Computed values

With ωB97X-D3(BJ), we obtain for gaseous SiClBr2 (name: dibromochlorosilyl radical) an E_ZPE of 0.117 eV. With ωB97X-D3(BJ), we obtain for gaseous GaMe2(OEt)⁺ (doublet, cation of: ethoxodimethylgallium) an E_ZPE of 3.801 eV. With ωB97X-D3(BJ), we obtain for gaseous YCl3 (name: yttrium trichloride) an E_ZPE of 0.083 eV. Calculations on gaseous Mo(NtBu)2 (name: bis(tert-butylimido)molybdenum) with ωB97X-D3(BJ) (remark: a ground state's spin is unsure) yield an E_ZPE of 6.923 eV. With ωB97X-D3(BJ), we obtain for gaseous SnH3(SiMe3)⁻ (doublet, anion of: trihydrido(trimethylsilyl)tin) (remark: the ion is at best metastable) an E_ZPE of 3.469 eV. Calculations on gaseous Ga(NHMe)3⁻ (doublet, anion of: tris(methylamido)gallium) with ωB97X-D3(BJ) (remark: the ion is at best metastable) yield an E_ZPE of 4.352 eV. Calculations on gaseous HfCp2Cl (name: chlorobis(cyclopentadienyl)hafnium) with ωB97X-D3(BJ) yield an E_ZPE of 4.658 eV. With ωB97X-D3(BJ), we obtain for gaseous Hf(NEt2) (name: (diethylamido)hafnium) an E_ZPE of 3.779 eV. Calculations on gaseous MoCpF2 (name: (cyclopentadienyl)difluoromolybdenum) with ωB97X-D3(BJ) (remark: a ground state's spin is unsure) yield an E_ZPE of 2.470 eV. Calculations on gaseous SnCl2(OMe2)⁻ (doublet, in loosely held pieces, anion of: dichloro(dimethyl ether)tin) with ωB97X-D3(BJ) yield an E_ZPE of 2.248 eV. Calculations on gaseous AsCl2(SMe)⁺ (doublet, cation of: dichloro(methanethiolato)arsine) with ωB97X-D3(BJ) yield an E_ZPE of 1.128 eV, a harmonic frequency of the softest vibrational mode of 52 cm⁻¹ and a highest harmonic frequency ω_max of 3190 cm⁻¹. With ωB97X-D3(BJ), we obtain for gaseous Ti(O)H⁺ (singlet, cation of: hydridooxotitanium) an E_ZPE of 0.233 eV. With ωB97X-D3(BJ), we obtain for gaseous MnCl3⁻ (sextet, anion of: manganese trichloride) an E_ZPE of 0.079 eV. Calculations on gaseous HfH4 (name: hafnium tetrahydride) with ωB97X-D3(BJ) yield an E_ZPE of 0.619 eV, a harmonic frequency of the softest vibrational mode of 558 cm⁻¹ and a highest harmonic frequency ω_max of 1803 cm⁻¹. Calculations on gaseous BCl3(PH3) (name: trichloro(phosphine)boron) with ωB97X-D3(BJ) yield an E_ZPE of 0.988 eV, a harmonic frequency of the softest vibrational mode of 120 cm⁻¹ and a highest harmonic frequency ω_max of 2564 cm⁻¹. With ωB97X-D3(BJ), we obtain for gaseous Ge(CH2SiMe3)Cl3⁻ (doublet, anion of: trichloro(trimethylsilylmethyl)germane) an E_ZPE of 3.870 eV. Calculations on gaseous TeF6 (name: tellurium hexafluoride) with ωB97X-D3(BJ) yield an E_ZPE of 0.422 eV, a harmonic frequency of the softest vibrational mode of 196 cm⁻¹ and a highest harmonic frequency ω_max of 756 cm⁻¹. With ωB97X-D3(BJ), we obtain for gaseous Ru(EtCp)Me (name: (ethylcyclopentadienyl)(methyl)ruthenium) an E_ZPE of 4.810 eV. Calculations on gaseous Y(MeCp)3 (name: tris(methylcyclopentadienyl)yttrium) with ωB97X-D3(BJ) yield an E_ZPE of 9.182 eV. Calculations on gaseous InMe2(NH2)⁺ (doublet, cation of: amidodimethylindium) with ωB97X-D3(BJ) yield an E_ZPE of 2.591 eV. With ωB97X-D3(BJ), we obtain for gaseous GeF2I2⁺ (doublet, cation of: difluorodiiodogermane) an E_ZPE of 0.175 eV, a harmonic frequency of the softest vibrational mode of 93 cm⁻¹ and a highest harmonic frequency ω_max of 816 cm⁻¹. Calculations on gaseous HfCl2(OtBu)⁺ (singlet, cation of: (tert-butoxo)dichlorohafnium) with ωB97X-D3(BJ) yield an E_ZPE of 3.507 eV. With ωB97X-D3(BJ), we obtain for gaseous ZnMe(StBu)⁺ (doublet, cation of: (tert-butanethiolato)(methyl)zinc) an E_ZPE of 4.332 eV. With ωB97X-D3(BJ), we obtain for gaseous SiH2BrI⁻ (doublet, anion of: bromoiodosilane) an E_ZPE of 0.468 eV, a harmonic frequency of the softest vibrational mode of 100 cm⁻¹ and a highest harmonic frequency ω_max of 2191 cm⁻¹.